Computed values

## orthorhombic MgSb2 (Pna2_1, no. 33)
DFT-r2SCAN results
lowest optical phonon at the zone centre (negative if imaginary): 28.00 cm⁻¹
mean electronic relative permittivity: 9.004
long-wavelength refractive index (mean over directions): 3.001

## rhombohedral Lu4S (R-3m, no. 166), constrained to the Sc4S lattice
MACE-MPA-0 (machine-learned potential) results
lowest optical phonon at the zone centre (negative if imaginary): 38.40 cm⁻¹

## rhombohedral PdFe7 (R-3m, no. 166)
DFT-r2SCAN results
lowest optical phonon at the zone centre (negative if imaginary): 133.3 cm⁻¹

## triclinic CdNaKSiS2Se2 (P1, no. 1)
PET-MAD-S 1.6 (machine-learned potential) results
lowest optical phonon at the zone centre (negative if imaginary): 54.63 cm⁻¹

## BaSrGe4As4 (P2/m)
rVV10 results
lowest optical phonon at the zone centre (negative if imaginary): 55.74 cm⁻¹

## tetragonal Au2CaSi2 (I4/mmm, no. 139)
DFT-PBEsol results
lowest optical phonon at the zone centre (negative if imaginary): 54.35 cm⁻¹

## cinnabar-type CdTe (P3121), +1% uniaxial strain along [1-100]
DFT-PBEsol results
lowest optical phonon at the zone centre (negative if imaginary): 15.43 cm⁻¹

## trigonal In3Sc2LaN6 (P3m1, no. 156)
DFT-PBEsol results
lowest optical phonon at the zone centre (negative if imaginary): 47.60 cm⁻¹

## monoclinic Au5Ta (C2/m, no. 12), under an applied pressure of 6 GPa
PET-OMAD-S (machine-learned potential) results
lowest optical phonon at the zone centre (negative if imaginary): 44.89 cm⁻¹

## orthorhombic Sn2Zn2Mg4CaSr (Amm2, no. 38)
DFT-PBEsol results
lowest optical phonon at the zone centre (negative if imaginary): 67.12 cm⁻¹

## trigonal AlGa2PSb2 (P3m1, no. 156)
DFT-r2SCAN results
lowest optical phonon at the zone centre (negative if imaginary): 44.31 cm⁻¹
mean lattice thermal conductivity at 300 K: 22.66 W/(m K)
lattice thermal conductivity across the c axis at 300 K: 24.36 W/(m K)
lattice thermal conductivity along the c axis at 300 K: 19.25 W/(m K)
mean lattice thermal conductivity at 300 K with a single isotope of each element: 23.08 W/(m K)

## rhombohedral ZnPt2Ba2 (R-3m, no. 166)
SevenNet-0 (machine-learned potential) results
lowest optical phonon at the zone centre (negative if imaginary): 43.09 cm⁻¹